r2SCAN+rVV10 gives an isolated slab with 8 metal-atom layers built from bulk ferroelectric Pca21 Hf0.5Zr0.5O2 in the (011) orientation (c-axis polarization, plane-by-plane Hf/Zr alternation, 2 extra F⁻ on the + surface and as many F in place of O on the − surface per 37 Å² cell) (remark: not checked against measurements; includes the effect of the field from its faces' net charge; it may have no barrier to the lower form; only metastable) an excess energy per surface area (mean of both faces, relative to the crystal and free HF and H2O at 0 K) of 0.850 J/m², an energy relative to the bulk monoclinic (P21/c) phase and free HF and H2O at 0 K of 287.3 meV per cation and an energy above the lowest structure found for this film of 20 meV per cation.
r2SCAN on r2SCAN+rVV10 geometries predicts that a free-standing (111) film of 5 cation layers cut from polar orthorhombic (Pca21) HfO2 (polar axis c, with 3 HCl taken up on each face per 45 Å² cell) (remark: not checked against measurements; includes the effect of the field from its faces' net charge) has an excess energy per surface area (mean of both faces, relative to the crystal and free HCl at 0 K) of 0.082 J/m².